DFT results

formula & case & method & remark & result \\
\hline
gas-phase reaction Ir(C5Me5)(cod) → Ir(cod) + C5Me5 & cod: 1,5-cyclooctadiene & a collision-limit estimate on ωB97M-V//PBE0-D3(BJ) & not checked against measurements & log10 of an upper bound on the high-pressure rate constant in s⁻¹ (200 °C) -31.7; log10 of an upper bound on the high-pressure rate constant in s⁻¹ (300 °C) -22.4; log10 of an upper bound on the high-pressure rate constant in s⁻¹ (400 °C) -15.8 \\
the gas-phase reaction Hf(vinyl)(OMe)3 → Hf(OMe)3 + vinyl & - & a collision-limit estimate on CCSD(T)//PBE0-D3(BJ) & not checked against measurements & log10 of an upper bound on the high-pressure rate constant in s⁻¹ (200 °C) -18.6; log10 of an upper bound on the high-pressure rate constant in s⁻¹ (300 °C) -11.8; log10 of an upper bound on the high-pressure rate constant in s⁻¹ (400 °C) -6.9 \\
gas-phase reaction Sb(OMe)3 → Sb(OMe)2 + OMe & - & a collision-limit estimate on CCSD(T)//PBE0-D3(BJ) & not checked against measurements & log10 of an upper bound on the high-pressure rate constant in s⁻¹ (200 °C) -16.8; log10 of an upper bound on the high-pressure rate constant in s⁻¹ (300 °C) -10.6; log10 of an upper bound on the high-pressure rate constant in s⁻¹ (400 °C) -6.2 \\
the gas-phase reaction [In(CF3)3]2 → 2 In(CF3)3 & - & a collision-limit estimate on ωB97M(2)//PBE0-D3(BJ) & not checked against measurements; the dimer is a loose pair & log10 of an upper bound on the high-pressure rate constant in s⁻¹ (200 °C) 12.8 \\
gas-phase reaction MoCl5(OMe2) → MoCl5 + Me2O & - & a collision-limit estimate on PBE0-D3(BJ) & not checked against measurements & log10 of an upper bound on the high-pressure rate constant in s⁻¹ (200 °C) 11.6; log10 of an upper bound on the high-pressure rate constant in s⁻¹ (300 °C) 12.6 \\
the gas-phase reaction Ru(dmpd)2 → Ru(dmpd) + dmpd & dmpd: 2,4-dimethylpentadienyl & a collision-limit estimate on PBE0-D3(BJ) & not checked against measurements & log10 of an upper bound on the high-pressure rate constant in s⁻¹ (200 °C) -26.9; log10 of an upper bound on the high-pressure rate constant in s⁻¹ (300 °C) -18.3; log10 of an upper bound on the high-pressure rate constant in s⁻¹ (400 °C) -12.3 \\
the gas-phase reaction ZrCl3(NEt2) → ZrCl2(NEt2) + Cl & - & a collision-limit estimate on ωB97M(2)//PBE0-D3(BJ) & not checked against measurements & log10 of an upper bound on the high-pressure rate constant in s⁻¹ (200 °C) -36.7; log10 of an upper bound on the high-pressure rate constant in s⁻¹ (300 °C) -27.3; log10 of an upper bound on the high-pressure rate constant in s⁻¹ (400 °C) -20.7 \\
gas-phase reaction GaH2(iPr) → GaH2 + iPr & - & a collision-limit estimate on ωB97M-V//PBE0-D3(BJ) & not checked against measurements & log10 of an upper bound on the high-pressure rate constant in s⁻¹ (200 °C) -11.7; log10 of an upper bound on the high-pressure rate constant in s⁻¹ (300 °C) -6.4; log10 of an upper bound on the high-pressure rate constant in s⁻¹ (400 °C) -2.7 \\